Task: estimate the DD-r2SCAN result for S_O in alpha-quartz GeO2 (total magnetic moment 1 μB for q = +1 and 0 μB for q = 0) (remark: the same atoms are lower as another defect; such values missed their lab check).
Answer: E_rel (q = +1, from the q = 0 geometry) 1.03 eV, Huang–Rhys factor in charge state +1, starting from the geometry of charge state 0 28, effective phonon frequency ħΩ for charge state +1 in the +1/0 configuration coordinate diagram 30 meV, E_rel (q = 0, from the q = +1 geometry) 1.10 eV, Huang–Rhys factor in charge state 0, starting from the geometry of charge state +1 27 and effective phonon frequency ħΩ for charge state 0 in the +1/0 configuration coordinate diagram 34 meV

Task: estimate the HSE06 on r2SCAN geometries result for an In atom (bonded to 6 O; 2.76 Å from the defect) at interstitial H (charge +1; as a hydroxyl; nearest metals In at 2.6 Å, Ga at 2.6 Å, In at 2.7 Å, In at 2.8 Å and In at 3.5 Å) in In-Ga-O in the amorphous phase (In:Ga at. ratio 2:1) (remark: such values missed their lab check, which had only other elements; a learned potential made the glass).
Answer: ¹¹⁵In nuclear quadrupole coupling constant (C_Q) 200 MHz

Task: estimate the HISS result for Ge_Y in cubic Y2O3 (Y site with 6 O ligands, mean bond length 2.28 Å, net spin moment 1 μB when the charge is 0 and 0 μB when it is -1) (remark: one charge is never the lowest (negative U); one vibration describes it poorly; such barriers missed their lab check, and real ones can be far lower).
Answer: classical barrier for electron capture at charge state 0 (configuration-coordinate diagram) 0.33 eV and activation barrier for capture of an electron at charge 0, Marcus model 0.15 eV

Task: estimate the PBEsol on HSE06 geometries result for the F_O–Al_Hf complex in o-HfO2 (Pca21, No. 29) (charge +1, spin 1/2, on the O site with 3 Hf at a mean 2.10 Å, about C1 symmetry, nucleus: F with 2 Hf at 2.10 to 2.24 Å and 1 Al at 2.32 Å, part of the defect, 2.92 Å from the atom with the most spin) (remark: a lower, rearranged state exists; the electron may be partly the host's own).
Answer: atomic spin population (Voronoi partitioning) -0.001 electrons

Task: estimate the HSE06 result for the Pt_Si–N_Si complex in diamond cubic Si (ground-state configuration in each charge state).
Answer: hydrostatic strain-induced shift in formation energy for charge state q = +1 at ΔV/V = -1.5%, with E_F at the valence band maximum -263 meV, hydrostatic strain-induced shift in formation energy for charge state q = +1 at ΔV/V = +1.5%, with E_F at the valence band maximum 250 meV, change in defect formation energy at -2% biaxial strain in the (001) plane, most favorable orientation, charge state +1, Fermi level at the VBM -396 meV, change in defect formation energy at +2% biaxial strain in the (001) plane, most favorable orientation, charge state +1, Fermi level at the VBM 545 meV, strain-induced shift in formation energy for the lowest-energy defect orientation, uniaxial stress along [110], -1% strain, q = +1, E_F = E_VBM -112 meV and strain-induced shift in formation energy for the lowest-energy defect orientation, uniaxial stress along [110], +1% strain, q = +1, E_F = E_VBM 55 meV

Task: estimate the r2SCAN result for a Ga atom (bonded to 6 O; 3.33 Å from the defect) at an O vacancy holding two H (charge 0; as two H on metals; the missing O was bonded to 3 Ga; nearest metals Ga at 1.7 Å, Ga at 1.9 Å, Ga at 2.0 Å, Ga at 3.2 Å and Zn at 3.2 Å) in Ga-Zn-O in the amorphous phase (Ga:Zn at. ratio 5:1) (remark: such values missed their lab check; a learned potential made the glass; includes a lasting rearrangement of the glass).
Answer: ⁷¹Ga quadrupole coupling C_Q (eQV_zz/h) 22.2 MHz and EFG tensor asymmetry 0.35

Q: What does BEEF-vdW on rescaled rev-vdW-DF2 geometries give for Si/Ti-terminated C54-TiSi2(131) with one Ti atom at 2.8 Å depth replaced by Ni (a < b < c setting) (remark: the same calculation in rev-vdW-DF2 missed its lab check on pure metals)?
A: The substitution energy E_sub (Ni from FM bulk Ni, Ti to bulk Ti) is 1.88 eV and the energy of the impurity at this site relative to the same kind of site 4.6 Å deep (negative means more stable here) is 0.20 eV.

Q: What does r2SCAN give for (Be, Sn) co-doped layered hexagonal GaN with 12.5% Be and 12.5% Sn on the cation sites, layers held flat (stress-free, Ga36Be6Sn6N48 SQS supercell, one configuration) (remark: the same calculation in HSE06 missed its lab check)?
A: The computed bandgap (counting any defect levels) is 0.88 eV.